First-principles data

Crystal	Theory	log10 of the hole concentration in cm⁻³	Solute supersaturation Δμ [eV]
Ga-doped Ge with a doping level of 10^20.11 cm⁻³ and a growth temperature of 600 °C	HSE (25% exact exchange in Si, 33% in Ge) defect energies in mass action	20.11	-0.207